Calculated properties

Ge4 Ni6 Sc1 [R-3m] by r2SCAN (remark: the magnetic order is undecided) => magnetization M 0.11 μB/atom
Au2 Lu2 Sn1 [P4/mbm] by r2SCAN => magnetization M 0.00 μB/atom